## RbKMnF6 [F-43m], V_{K} (q = 0) defect, 36-atom simulation cell
TASK results
M_tot per cell: 11 Bohr magnetons
maximum spin magnetic moment on a single atom: 2.782 Bohr magnetons